Computed values

Within binary-encounter-Bethe (BEB) theory on G0W0 levels//ωB97X-D3(BJ), gaseous PMe2Ph (name: dimethyl(phenyl)phosphine) (remark: not checked against measurements) is found to have an electron energy at the peak of the ionization cross section of 68 eV.
Interstitial O (1.4 Å outside the electrode's outer plane that the polarization points towards; nearest its centre are O at 0.0 Å, Ti at 2.2 Å and Ti at 2.2 Å) in a stack of TiN(111)–Hf0.5Zr0.5O2–TiN(111) sandwich structure with Hf0.5Zr0.5O2 in the orthorhombic phase was studied in PBEsol on r2SCAN geometries (remark: atoms' shifts narrowly missed their lab check; one small model of the interface; the stack's own moments are left out), where its initial-state N 1s binding-energy shift caused by the defect (one atom 3.0 Å from the defect's centre) equals 0.03 eV, its initial-state N 1s binding-energy shift caused by the defect (mean over 2 atoms 3.1 Å from the defect's centre) equals 0.03 eV, its initial-state O 1s binding-energy shift caused by the defect (one atom 3.2 Å from the defect's centre, the lower in value of 2 sorts there) equals -0.03 eV, its initial-state O 1s binding-energy shift caused by the defect (one atom 3.2 Å from the defect's centre, the higher in value of 2 sorts there) equals 0.04 eV, its initial-state O 1s binding-energy shift caused by the defect (one atom 3.3 Å from the defect's centre, the lower in value of 2 sorts there) equals -0.03 eV and its initial-state O 1s binding-energy shift caused by the defect (one atom 3.3 Å from the defect's centre, the higher in value of 2 sorts there) equals 0.09 eV.
A scandium-on-magnesium substitution in MgO (magnesium oxide) (space group No. 225) (charge 0, spin 1/2, about D4h symmetry, nucleus: O with 5 Mg at 2.02 to 2.11 Å and 1 Sc at 2.21 Å, 2.21 Å from the atom with the most spin, mean of 4 alike) was studied in hybrid DFT (HSE06), where its principal ¹⁷O hyperfine value (smallest in size) equals 5.58 MHz, its principal ¹⁷O hyperfine value (middle in size) equals 5.99 MHz, its principal ¹⁷O hyperfine value (largest in size) equals -7.31 MHz and its core-polarization part of the isotropic ¹⁷O hyperfine coupling equals 2.15 MHz.
Within hybrid DFT (HSE06), a Ga vacancy with added H near the interface of Si3N4 on the polar faces of Al0.25Ga0.75N (3.2 Å into the Al0.25Ga0.75N from interface 1, the metal face, (0001), of Al0.25Ga0.75N against Si3N4) (remark: one site in one model; the defect moves or rebonds away from this site; this method missed its lab check) is found to have an isotropic Ga-69 hyperfine coupling of the atom with the most spin (charge state +3) of 247.5 MHz.
Within HSE06 on r2SCAN geometries, an O atom (bonded to 1 In and 3 Ga; 3.38 Å from the defect) at an O vacancy (charge +2; the missing O was bonded to 3 In and 1 Ga; nearest metals In at 2.0 Å, In at 2.0 Å, Ga at 2.2 Å, In at 2.6 Å and Ga at 3.7 Å) in amorphous indium-gallium oxide (3:1 In:Ga) (remark: such values missed their lab check; a learned potential made the glass) is found to have a quadrupole coupling C_Q of ¹⁷O of 3.05 MHz.
An O atom (bonded to 1 In and 2 Ga; 2.97 Å from the defect) at an O vacancy (charge 0; the missing O was bonded to 3 Ga; nearest metals Ga at 1.5 Å, Ga at 1.6 Å, Ga at 2.4 Å, In at 3.4 Å and Ga at 3.4 Å) in amorphous indium-gallium oxide (1:1 In:Ga) was studied in DFT (r2SCAN) (remark: such values missed their lab check; a learned potential made the glass), where its quadrupole coupling C_Q of ¹⁷O equals 5.40 MHz and its field-gradient asymmetry η equals 0.72.
An O atom (bonded to 2 Si at 1.61 to 1.66 Å with an angle of 134°; 2.6 Å from the defect's centre; 3.7 Å into the amorphous SiO2 from the electrode's outer plane) at an O vacancy (3.9 Å into the amorphous SiO2 from the electrode's outer plane) in a stack of TiN(001)/amorphous SiO2/TiN(001) with an excess of 1.7 O atoms nm⁻² was studied in PBEsol ΔSCF on r2SCAN geometries (remark: atoms' shifts narrowly missed their lab check; one small model of the interface), where its core-level O 1s binding-energy shift (relative to the same atom without the defect) equals -0.33 eV, its initial-state part of the O 1s shift (relative to the same atom without the defect) equals -0.09 eV and its final-state (screening) part of the O 1s shift (relative to the same atom without the defect) equals -0.24 eV.
Within LAK on r2SCAN geometries, an O atom (bonded to 3 In; 3.25 Å from the defect) at an O vacancy with one H 4.2 Å away (charge -1; as H on metal; the missing O was bonded to 1 In and 2 Ga; the metals nearest to the vacant site are Zn at 1.7 Å, In at 1.8 Å, In at 2.3 Å, In at 2.4 Å and Ga at 3.5 Å) in amorphous In-Ga-Zn oxide (In:Ga:Zn = 4:1:1) (remark: such values missed their lab check; a learned potential made the glass; metals trap two of the electrons, and in HSE06 such forms are almost never as stable as charge +1) is found to have a quadrupole coupling C_Q of ¹⁷O of 4.91 MHz.
Si-O bond rupture in the Si(CH2OH)(OH)2-OSiH3 model cluster by OH⁻(aq), representing a low-k film or a silane monolayer (3 further explicit waters, etchant at 1 mol/L, associative path) was studied in PBE0-D3(BJ)/SMD//B3LYP-D4 (remark: this method missed its lab check), where its Gibbs energy of the reactant complex relative to the separated reactants (25 °C) equals -21.2 kJ/mol, its Gibbs energy of the first transition state relative to the separated reactants (Si-O forms and H transfer, 25 °C) equals 31.4 kJ/mol, its Gibbs energy of the intermediate relative to the separated reactants (adduct, 25 °C) equals 3.6 kJ/mol, its Gibbs energy of the second transition state relative to the separated reactants (Si-O breaks, 25 °C) equals 24.0 kJ/mol and its Gibbs energy of the product complex relative to the separated reactants (25 °C) equals -17.0 kJ/mol.
An O atom (bonded to 1 In and 2 Ga; 3.59 Å from the defect) at an O vacancy with one H 2.8 Å away (charge -1; as H on metal; the missing O was bonded to 3 Ga; the metals nearest to the vacant site are Ga at 1.5 Å, Ga at 1.7 Å, Ga at 2.2 Å, Ga at 3.2 Å and Ga at 3.3 Å) in amorphous indium-gallium oxide (1:5 In:Ga) was studied in LAK on r2SCAN geometries (remark: such values missed their lab check; a learned potential made the glass; metals trap two of the electrons, and in HSE06 such forms are almost never as stable as charge +1), where its quadrupole coupling C_Q of ¹⁷O equals 4.11 MHz.
The reaction Sn* + 4 F* + 3 Hacnac(g) → Sn vacancy + SnF(acnac)3(g) + 3 HF(g) (acnac = 4-iminopent-2-en-2-olate) at a top Sn atom (originally bonded to 6 F) on SnF4 surface with (001) orientation (1.65 nm² cell) was studied in HSE06-D3(BJ)//r2SCAN+rVV10 (remark: r2SCAN+rVV10 missed its lab check on which materials etch), where its overall reaction energy per atom removed equals 3.83 eV.
Within RPBE//rev-vdW-DF2, the decomposition of CH3O* into CH3* and O* over Si/Ti-terminated TiSi2(131) in the C54 phase (lattice constants ordered a < b < c) is found to have an activation barrier from the adsorbed reactant of 1.79 eV.
Within optB88-vdW on rev-vdW-DF2 geometries, an ordered monolayer of the aminosilane C10H17NSi (O-H* + R-SiMe2(NMe2) → O-SiMe2R* + HNMe2, R = phenyl) on α-Al2O3(1-102) (hydroxylated, terminal OH 4.1/nm², bridging OH 4.1/nm²) (remark: not checked against measurements; a small difference, which magnifies errors) is found to have a reaction energy per added molecule (on going from 2.05 to 2.74 per nm², negative if favourable) of -0.6 eV.
Within HSE06-D3(BJ)//r2SCAN+rVV10, the etch step (*Ge)GeH2F + H2O(g) → *GeH + GeH2F(OH)(g) (H2O breaking the last Ge-Ge back bond) on Ge(111) with a monolayer of H (one on each outermost Ge atom) (1.25 nm² cell) (remark: not checked against measurements) is found to have an adsorption energy before reaction (negative if bound) of -0.29 eV, a reaction energy (from the separated reactants to the separated products) of 0.44 eV, a reaction energy (from the separated reactants to the adsorbed products, before desorption) of 0.17 eV and a desorption energy of the gaseous product of 0.27 eV.
A C atom (bonded to H and 2 C; one of 2 alike) of intact adsorbed (1,3-cyclohexadiene)(methylcyclopentadienyl)iridium on O-covered Ir(111) (0.25 ML, fcc sites, 2×2) (coverage 0.98 per nm²) was studied in RPBE ΔSCF on r2SCAN+rVV10 geometries (remark: its lab check passed, but had no case like this; partly dissociated, with a bond stretched by over 18%; a bond of the surface opens), where its core-level C 1s binding energy (from the Fermi level, calibrated to one measured line) equals 283.20 eV.
Within harmonic transition-state theory on rev-vdW-DF2, CH2CO(a) → CHCO(a) + H(a) on the Cu(111) facet (remark: this method missed its lab check on barriers) is found to have a log10 of the forward rate constant in s⁻¹ (200 °C) of 4.2, a log10 of the forward rate constant in s⁻¹ (300 °C) of 5.7, a log10 of the forward rate constant in s⁻¹ (400 °C) of 6.8, a log10 of the backward rate constant in s⁻¹ (300 °C, per site at unit coverages) of 4.7 and a log10 of the reaction probability per collision from the gas (300 °C) of -6.9.
Within r2SCAN on r2SCAN+rVV10 geometries, a C atom (in C2H5; bonded to 3 H and C) of the adsorbed product of the step GaEt3 → GaEt2* + Et* on clean (-111)-oriented monoclinic HfO2 surface (coverage 0.76 per nm²) (remark: the product may have lower forms) is found to have a Bader charge of C (ground state) of 0.02 e, a Bader charge of C (with the core hole, counting its charge) of -1.07 e and an adsorbate's gain of Bader electrons with the core hole (which overstates the charge transfer) of 0.19.
An O atom (bonded to 3 Ga; 3.85 Å from the defect) at an O vacancy with one H 3.9 Å away (charge +1; as H on metal; the missing O was bonded to 3 Ga; the metals nearest to the vacant site are Ga at 1.8 Å, Ga at 2.1 Å, Ga at 2.4 Å, Ga at 2.9 Å and Ga at 3.2 Å) in amorphous Ga-Zn oxide (Ga:Zn = 5:1) was studied in HSE06 on r2SCAN geometries (remark: such values missed their lab check; a learned potential made the glass), where its quadrupole coupling C_Q of ¹⁷O equals 5.45 MHz.
A Ga atom (neighbours O at 1.79, 1.87, 1.99 and 2.24 Å; H at 1.63 Å; nearest metal Ga at 2.80 Å; 1.63 Å from the defect) at an O vacancy holding one H (charge +1; as H on metal; the missing O was bonded to 3 Ga; nearest metals Ga at 1.7 Å, Ga at 1.9 Å, Ga at 2.2 Å, In at 3.2 Å and Ga at 3.7 Å) in amorphous indium-gallium oxide (1:2 In:Ga) was studied in r2SCAN ΔSCF (remark: not checked against measurements; a learned potential made the glass; includes a lasting rearrangement of the glass; without the cell's charged background, about 0.2 eV higher per unit of positive charge), where its core-level Ga 2p binding-energy shift (relative to its element's mean in the defect-free film) equals 0.12 eV.
Within LC-ωPBE, an As• site back-bonded to two Ga and one As, near the interface of Al2O3 grown on As-terminated GaAs(001) (1.2 Å into the GaAs from interface 1, the upper As-terminated (001) face of GaAs against Al2O3, total charge 0, reaction: As• + H2O → As-OH + H) (remark: one path at one site in one model; the released atom ends up bonded, not free; not checked against measurements) is found to have a forward barrier of 0.95 eV, a reverse barrier of 1.20 eV and a reaction energy (final less initial state) of -0.25 eV.
An O atom (neighbours Ga at 1.83 Å (which has 4 O), Zn at 1.90 Å (3 O), Zn at 2.01 Å (4 O); 2.82 Å from the defect) at an O vacancy (charge 0; the missing O was bonded to 1 Ga and 3 Zn; nearest metals Zn at 1.5 Å, Ga at 1.7 Å, Zn at 2.0 Å, Zn at 3.1 Å and Zn at 3.2 Å) in amorphous gallium-zinc oxide (1:2 Ga:Zn) was studied in r2SCAN with a full core hole (remark: such values missed their lab check; a learned potential made the glass), where its shift of the onset of the O K-edge absorption (relative to the same atom without the defect) equals -1.02 eV and its shift of the centroid of the O K-edge absorption (relative to the same atom without the defect) equals -0.02 eV.
Within hybrid DFT (HSE06), a two-Si-coordinated N dangling bond with extra H near the interface of Si3N4 and the polar faces of GaN (3.4 Å into the amorphous Si3N4 from interface 2, the N face, (000-1), of GaN against Si3N4) (remark: one site in one model; shallow levels aren't counted; a lower structure may be missing; a form with H as a separate proton is probably lower) is found to have a stable charge across the gap of GaN of 0.00 e.
The yttrium-hydrogen pair (Y_Zr–H_i) in monoclinic zirconia (charge +1, spin 1/2, about C1 symmetry, nucleus: H with 1 O at 0.98 Å and 1 Zr at 2.35 Å, part of the defect, 2.93 Å from the atom with the most spin) was studied in DD-PBE0 on HSE06 geometries (remark: a lower, rearranged state exists), where its isotropic ¹H hyperfine coupling a equals -0.30 MHz, its axial ¹H hyperfine coupling b (A∥ = a + 2b) equals 1.90 MHz and its net spin on the atom (in its Voronoi cell) equals 0.000 electrons.
the cleavage of the Zr–O bond by aqueous F⁻ in the Zr(OH)3-OZr(OH)3 cluster model of ZrO2 (6 further explicit waters, etchant at 1 mol/L, a path on which the metal first binds the new group) was studied in ωB97M-V/C-PCM//B3LYP-D4 (remark: this method missed its lab check; the metal has fewer neighbors than in many solids, so may react far more easily than its film; the metal may hold too few waters; ωB97M-V's barriers on metals are below measured ones; forms with a further bridge, which can be much lower, were left out), where its Gibbs energy barrier at 25 °C (largest rise from the reactants or any minimum reached first) equals 53.4 kJ/mol and its log10 of the Eyring rate per bond in s⁻¹ (25 °C, 1 mol/L of etchant) equals 3.4.